{"formula": "trigonal Cd3Se5TeZn3", "sg": "P3m1", "case": "-0.8% biaxial strain parallel to (0001)", "xc": "WC", "directional harmonic mean hole mass ⟨1/mh*⟩⁻¹ [mₑ]": 0.235}
{"formula": "tetragonal MgO2Zn", "sg": "I-42d", "xc": "PBEsol", "directional harmonic mean hole mass ⟨1/mh*⟩⁻¹ [mₑ]": 0.974}
{"formula": "perovskite potassium tantalate", "case": "+1% biaxial strain parallel to (110)", "xc": "LMBJ", "remark": "doubtful", "directional harmonic mean hole mass ⟨1/mh*⟩⁻¹ [mₑ]": 1.786}
{"formula": "triclinic C4H4TlI3N2", "sg": "P-1", "xc": "optPBE-vdW", "remark": "doubtful", "directional harmonic mean hole mass ⟨1/mh*⟩⁻¹ [mₑ]": 3.189}
{"formula": "orthorhombic HLiTe", "sg": "Pmc2_1", "case": "+0.75% biaxial strain parallel to (100)", "xc": "rev-vdW-DF2", "directional harmonic mean hole mass ⟨1/mh*⟩⁻¹ [mₑ]": 0.508, "ΔE vs. the undeformed cell [meV atom⁻¹]": 0.212, "mean in-plane stress σ∥ (positive = tensile) [GPa]": 0.207}
{"formula": "monoclinic C5H5Cl3Zr", "sg": "P2_1/m", "case": "pressure: 1.5 GPa", "xc": "LDA", "directional harmonic mean hole mass ⟨1/mh*⟩⁻¹ [mₑ]": 3.768}
{"formula": "monoclinic C8H10Se4", "sg": "P2_1", "xc": "r²SCAN+D3(BJ)-ATM", "directional harmonic mean hole mass ⟨1/mh*⟩⁻¹ [mₑ]": 1.740}
{"formula": "orthorhombic C6H18AlCl3N2", "sg": "Pnma", "case": "under uniaxial strain of +2% in the [100] direction", "xc": "optB88-vdW", "remark": "doubtful", "directional harmonic mean hole mass ⟨1/mh*⟩⁻¹ [mₑ]": 3.252}
{"formula": "Ba4Sn2SO7", "sg": "C2/m", "xc": "r²SCAN+rVV10", "remark": "doubtful", "directional harmonic mean hole mass ⟨1/mh*⟩⁻¹ [mₑ]": 1.000}
{"formula": "orthorhombic InN4ScY2", "sg": "Pmmm", "xc": "r2SCAN", "directional harmonic mean hole mass ⟨1/mh*⟩⁻¹ [mₑ]": 0.437}
{"formula": "Ba2LaNbO6", "sg": "C2/m", "xc": "PBEsol", "remark": "doubtful", "directional harmonic mean hole mass ⟨1/mh*⟩⁻¹ [mₑ]": 1.428}
{"formula": "Cs2YScTe4", "sg": "P-3m1", "xc": "rSCAN", "directional harmonic mean hole mass ⟨1/mh*⟩⁻¹ [mₑ]": 0.418}